Computed values

At the DFT (PBEsol) level, neutral v_{V} (next to 2 Ni, 8 Pt and 2 V) in VPtNi (Pmmm, #47) (simulation box of 36 atoms) shows an average nearest-neighbor outward relaxation at the defect site of -0.033 angstrom and a maximum host-atom displacement of 0.120 angstrom.
According to r2SCAN meta-GGA, neutral V_{Ni} (6-fold site) in ZrNi5 (F-43m, #216) (24-atom supercell, Zr-rich conditions) (remark: doubtful: it includes the strain energy of another functional's geometry) has a formation enthalpy of 0.71 eV.
According to DFT-LDA, a (001)-oriented slab of Ru (≈10 Å thick, Ru → Cu substitution at the outermost Ru sites) has a density of states within about 0.2 eV of the Fermi energy of 1.355 states/eV per atom.
At the DFT (PBE) level, the (010) surface of ZrTiSi4 (Amm2) (5.4 Å film) shows a density of states within about 0.2 eV of the Fermi energy of 0.793 states/eV per atom.
According to DFT (PBE), Ga substituting for Si in GeSiC (C2/m) (25% Ga) has a lattice constant a of 11.62 angstrom, a lattice parameter b of 3.303 angstrom and a c-axis length of 5.131 angstrom.
According to r2SCAN meta-GGA, Ti7NbN8 (C2/m, #12) has a density of states within about 0.4 eV of the Fermi energy of 0.391 states/eV per atom.
At the DFT (PBEsol) level, a WMo2(010) slab (Fmmm, #69) (4.4-Å-thick slab) shows a density of states within about 0.2 eV of the Fermi energy of 1.033 states/eV per atom.
According to r2SCAN meta-GGA, a Cd3SeS2(110) slab (Cmc2_1, #36) (6.3-Å-thick slab) has a conduction band minimum below the vacuum level of 3.91 eV.
According to DFT (PBE), In_{Mo} in MoC (P6_3/mmc, #194) (site fraction 1/18) has a density of states within about 0.4 eV of the Fermi energy of 0.379 states/eV per atom.
At the SevenNet-l3i5 (machine-learned potential) level, neutral V_{In} (next to 8 In and 2 Ni) in KNi2In9 (P6/mmm, #191) (24-atom supercell, elemental reference states) shows a formation enthalpy of 0.35 eV.
At the DFT (PBEsol) level, a Ni2Al5(100) slab (C2/m, #12) (13.3-Å-thick slab) shows a surface energy per unit area of 1.23 J m-2.
At the DFT (PBEsol) level, a Ti2CrN3(001) slab (Immm, #71) (4.4-Å-thick slab) shows an electron work function of 3.60 eV.